Crystal	Symmetry	Functional	Energy of formation [eV/atom]
SrTa2O6	#62	GGA-PBEsol	-3.09